Simulation summary

GeSnSe (Ge fraction 0.625) (space group Pnma), random alloy / r2SCAN+rVV10 / average germanium–selenium nearest-neighbour (NN) separation 2.57 Å / average tin–selenium nearest-neighbour (NN) separation 2.76 Å
Ga2TeS4 (space group I4/m), Ga vacancy / r2SCAN+rVV10 with HSE06 band edges (remark: further charges may be stable) / charge-state transition level (0/−1) referenced to the VBM 0.31 eV / charge-state transition level (0/−1) under the CBM 2.28 eV / charge-state transition level (−1/−2) referenced to the VBM 0.48 eV / charge-state transition level (−1/−2) under the CBM 2.11 eV / charge-state transition level (−2/−3) referenced to the VBM 0.83 eV / charge-state transition level (−2/−3) under the CBM 1.75 eV